We ran transition-state theory on HSE06-D3(BJ)//r2SCAN+rVV10 on the etch step (*Ge)2(*SiH)GeH + HCl(g) → (*Ge)2(*SiH)GeCl + H2(g) (HCl replacing H) on Si0.5Ge0.5(100)-(2×1), with one H on each dimer atom (1.22 nm² cell) (remark: r2SCAN+rVV10 missed its lab check on barriers; one random arrangement of the alloy) and found that its lg(r/s⁻¹) per free surface site at 25 °C, starting from the gas at a pressure of 1 Torr is -13.0, its lg(r/s⁻¹) per free surface site at 250 °C, starting from the gas at a pressure of 1 Torr is -5.9, its lg(r/s⁻¹) per free surface site at 600 °C, starting from the gas at a pressure of 1 Torr is -2.0, its log10 of the unimolecular rate constant in s⁻¹ at 25 °C, adsorbed state to transition state is -7.6 and its log10 of the unimolecular rate constant in s⁻¹ at 250 °C, adsorbed state to transition state is 1.0.
When the reaction O-WCl4* + H2O → O-WCl3(OH)* + HCl (co-reactant's ligand exchange; following O-H* + WCl5 → O-WCl4* + HCl; the grafted W is bonded to one O and one OH of the surface) on hydroxylated α-cristobalite SiO₂(101) with 4.9 single silanols per nm² (surface cell area 1.63 nm²) is calculated with transition-state theory on HSE06-D3(BJ)//r2SCAN+rVV10 (remark: r2SCAN+rVV10 missed its lab check on barriers; the products lie above the transition state; the saddle may be that of another motion), the log rate (base 10, s⁻¹ per free site) with the gas at 1 Torr as the initial state, at 400 °C is 4.2, the log10 of the rate coefficient in s⁻¹ for crossing the barrier out of the adsorbed state at 100 °C is -0.9, the log10 of the rate coefficient in s⁻¹ for crossing the barrier out of the adsorbed state at 200 °C is 2.1, the log10 of the rate coefficient in s⁻¹ for crossing the barrier out of the adsorbed state at 300 °C is 4.0 and the log10 of the rate coefficient in s⁻¹ for crossing the barrier out of the adsorbed state at 400 °C is 5.4.
When the etch step (*Ge)(*Si)(*SiH)SiF + HF(g) → (*Ge)(*SiH)SiF2 + *SiH (HF breaking the Si-Si back bond; Ge in place of one of the site's Si neighbours) on Si(100)-(2×1), with one H on each dimer atom (1.18 nm² cell) is calculated with transition-state theory on ωB97M-V//r2SCAN+rVV10 with a CCSD(T) cluster correction (remark: r2SCAN+rVV10 missed its lab check on barriers), the lg(r/s⁻¹) per free surface site at 25 °C, starting from the gas at a pressure of 1 Torr is -22.3, the lg(r/s⁻¹) per free surface site at 250 °C, starting from the gas at a pressure of 1 Torr is -11.4, the lg(r/s⁻¹) per free surface site at 600 °C, starting from the gas at a pressure of 1 Torr is -5.5, the log10 of the unimolecular rate constant in s⁻¹ at 25 °C, adsorbed state to transition state is -17.9, the log10 of the unimolecular rate constant in s⁻¹ at 250 °C, adsorbed state to transition state is -4.9 and the log10 of the unimolecular rate constant in s⁻¹ at 600 °C, adsorbed state to transition state is 2.0.
When the reaction PH3(g) → PH2* + H* (dissociative adsorption) at the two atoms of one dimer (bare Si and bare Si) on clean Si₀.₇₅Ge₀.₂₅(001)-(2×1) surface of a layer commensurate with the silicon lattice (−1.0% in-plane strain) (surface cell area 2.36 nm²) is calculated with transition-state theory on r2SCAN+rVV10 (remark: this method missed its lab check on barriers; one random arrangement of the alloy), the log rate (base 10, s⁻¹ per free site) with the gas at 1 Torr as the initial state, at 800 °C is 4.6, the log rate (base 10, s⁻¹ per free site) with the gas at 1 Torr as the initial state, at 1000 °C is 4.3, the log10 of the rate coefficient in s⁻¹ for crossing the barrier out of the adsorbed state at 400 °C is 6.5, the log10 of the rate coefficient in s⁻¹ for crossing the barrier out of the adsorbed state at 600 °C is 7.9, the log10 of the rate coefficient in s⁻¹ for crossing the barrier out of the adsorbed state at 800 °C is 8.8 and the log10 of the rate coefficient in s⁻¹ for crossing the barrier out of the adsorbed state at 1000 °C is 9.4.
When the reaction PH3(g) → PH2* + H* (dissociative adsorption; PH2 goes to the Si atom and H to the C atom) at an atom of a step's edge and a top atom bonded to it (bare Si and bare C) on 4H-polytype SiC, (0001̄) surface with bilayer steps, remaining dangling bonds terminated by H (surface cell area 2.62 nm²) is calculated with transition-state theory on RPBE//r2SCAN+rVV10 (remark: r2SCAN+rVV10 missed its lab check on barriers), the log rate (base 10, s⁻¹ per free site) with the gas at 1 Torr as the initial state, at 1100 °C is 1.2, the log rate (base 10, s⁻¹ per free site) with the gas at 1 Torr as the initial state, at 1350 °C is 1.5 and the log rate (base 10, s⁻¹ per free site) with the gas at 1 Torr as the initial state, at 1600 °C is 1.8.
When the etch step HBr(g) → Br (on 1 Co and 1 Si) + H (on 1 Co and 1 Si) (HBr breaking its H-Br bond) on CoSi₂(111) (Si/Co/Si top trilayer, no adsorbates) (surface unit cell of 1.10 nm²) is calculated with transition-state theory on rev-vdW-DF2//r2SCAN+rVV10 (remark: not checked against measurements), the lg(r/s⁻¹) per free surface site at 250 °C, starting from the gas at a pressure of 1 Torr is 4.4, the lg(r/s⁻¹) per free surface site at 600 °C, starting from the gas at a pressure of 1 Torr is 4.0, the log10 of the unimolecular rate constant in s⁻¹ at 25 °C, adsorbed state to transition state is 11.2 and the log10 of the unimolecular rate constant in s⁻¹ at 250 °C, adsorbed state to transition state is 11.6.
We ran transition-state theory on r2SCAN+rVV10 on the etch step (*N)2(*NH)SiH + HF(g) → (*N)2SiHF···*NH2 (HF adding across the Si-N back bond (to *NH)) on β-Si₃N₄(0001) with a mixed termination of 6.0 NH₂ nm⁻² and 6.0 NH nm⁻² (1.50 nm² supercell) (remark: this method missed its lab check on barriers; a higher saddle may lie on the way) and found that its log10 of the rate of passage through the TS in s⁻¹ per free site from the gas-phase reactant at 1 Torr and 250 °C is -1.8, its log10 of the rate of passage through the TS in s⁻¹ per free site from the gas-phase reactant at 1 Torr and 600 °C is -0.1, its common logarithm of the rate coefficient in s⁻¹ for crossing the barrier from the adsorbed state at 25 °C is -7.9, its common logarithm of the rate coefficient in s⁻¹ for crossing the barrier from the adsorbed state at 250 °C is 0.8 and its common logarithm of the rate coefficient in s⁻¹ for crossing the barrier from the adsorbed state at 600 °C is 5.4.
We ran transition-state theory on HSE06-D3(BJ)//r2SCAN+rVV10 on the reaction O-H* + GaMe3 → O-GaMe2* + CH4 (first ligand exchange) on hydroxyl-terminated β-Ga₂O₃(010), 5.8 terminal OH and 5.8 bridging OH per nm² (surface cell area 1.37 nm²) (remark: r2SCAN+rVV10 missed its lab check on barriers) and found that its log rate (base 10, s⁻¹ per free site) with the gas at 1 Torr as the initial state, at 100 °C is 2.9, its log rate (base 10, s⁻¹ per free site) with the gas at 1 Torr as the initial state, at 200 °C is 2.2, its log rate (base 10, s⁻¹ per free site) with the gas at 1 Torr as the initial state, at 300 °C is 1.8, its log rate (base 10, s⁻¹ per free site) with the gas at 1 Torr as the initial state, at 400 °C is 1.5, its log10 of the rate coefficient in s⁻¹ for crossing the barrier out of the adsorbed state at 100 °C is 3.0 and its log10 of the rate coefficient in s⁻¹ for crossing the barrier out of the adsorbed state at 200 °C is 5.2.
We ran transition-state theory on HSE06-D3(BJ)//r2SCAN+rVV10 on the etch step (*Ge)2(*GeCl)GeCl + HCl(g) → (*Ge)2GeCl2 + *GeHCl (HCl breaking the Ge-Ge dimer bond) on Ge(100)-(2×1), with one Cl on each dimer atom (1.28 nm² cell) (remark: r2SCAN+rVV10 missed its lab check on barriers) and found that its lg(r/s⁻¹) per free surface site at 25 °C, starting from the gas at a pressure of 1 Torr is -20.9, its lg(r/s⁻¹) per free surface site at 250 °C, starting from the gas at a pressure of 1 Torr is -10.7, its lg(r/s⁻¹) per free surface site at 600 °C, starting from the gas at a pressure of 1 Torr is -5.1, its log10 of the unimolecular rate constant in s⁻¹ at 25 °C, adsorbed state to transition state is -14.6 and its log10 of the unimolecular rate constant in s⁻¹ at 250 °C, adsorbed state to transition state is -3.4.
We ran transition-state theory on HSE06-D3(BJ)//r2SCAN+rVV10 on the ligand transfer F* + SiCl4 → Cl* + SiFCl3, which hands Cl to a top Al atom (originally bonded to 4 F and 2 O) on amorphous AlOF (1.39 nm² cell) (remark: r2SCAN+rVV10 missed its lab check on barriers; a lower path may exist; one site of one small amorphous model; the starting site has a lower form) and found that its lg(r/s⁻¹) per free surface site at 150 °C, starting from the gas at a pressure of 1 Torr is -7.4, its lg(r/s⁻¹) per free surface site at 250 °C, starting from the gas at a pressure of 1 Torr is -5.8, its lg(r/s⁻¹) per free surface site at 350 °C, starting from the gas at a pressure of 1 Torr is -4.8, its log10 of the unimolecular rate constant in s⁻¹ at 150 °C, adsorbed state to transition state is -2.9, its log10 of the unimolecular rate constant in s⁻¹ at 250 °C, adsorbed state to transition state is -0.2 and its log10 of the unimolecular rate constant in s⁻¹ at 350 °C, adsorbed state to transition state is 1.7.
When the reaction Ge2H6(g) → GeH3* + GeH3* (dissociative adsorption; GeH3 goes to the Si atom and GeH3 to the P atom) at the two atoms of one dimer (bare Si and bare P) on otherwise hydrogen-terminated Si(001) 2x1 surface (surface cell area 2.36 nm²) is calculated with transition-state theory on RPBE//r2SCAN+rVV10 (remark: r2SCAN+rVV10 missed its lab check on barriers), the log rate (base 10, s⁻¹ per free site) with the gas at 1 Torr as the initial state, at 400 °C is -4.6, the log rate (base 10, s⁻¹ per free site) with the gas at 1 Torr as the initial state, at 600 °C is -3.0, the log rate (base 10, s⁻¹ per free site) with the gas at 1 Torr as the initial state, at 800 °C is -1.9 and the log rate (base 10, s⁻¹ per free site) with the gas at 1 Torr as the initial state, at 1000 °C is -1.2.
When the reaction Al(CH3)3(g) → Al(CH3)2* + CH3* (dissociative adsorption; Al(CH3)2 goes to the As atom and CH3 to the Ga atom) at the two atoms of one dimer (bare Ga and bare As) on bare GaAs(001)-c(4×4)α (the block's central dimer, A_cell = 1.28 nm²) is calculated with transition-state theory on r2SCAN+rVV10 (remark: this method missed its lab check on barriers), the log rate (base 10, s⁻¹ per free site) with the gas at 1 Torr as the initial state, at 550 °C is 4.6 and the log rate (base 10, s⁻¹ per free site) with the gas at 1 Torr as the initial state, at 700 °C is 3.9.
We ran transition-state theory on HSE06-D3(BJ)//r2SCAN+rVV10 on the ligand transfer F* + HCl → Cl* + HF, which hands Cl to a top Zr atom (originally bonded to 6 F) on (1̄11) face of β-ZrF₄ (surface unit cell of 1.80 nm²) (remark: r2SCAN+rVV10 missed its lab check on barriers; the products lie above the transition state) and found that its lg(r/s⁻¹) per free surface site at 150 °C, starting from the gas at a pressure of 1 Torr is -0.1, its lg(r/s⁻¹) per free surface site at 250 °C, starting from the gas at a pressure of 1 Torr is 0.4, its lg(r/s⁻¹) per free surface site at 350 °C, starting from the gas at a pressure of 1 Torr is 0.7, its log10 of the unimolecular rate constant in s⁻¹ at 150 °C, adsorbed state to transition state is 5.2, its log10 of the unimolecular rate constant in s⁻¹ at 250 °C, adsorbed state to transition state is 6.4 and its log10 of the unimolecular rate constant in s⁻¹ at 350 °C, adsorbed state to transition state is 7.3.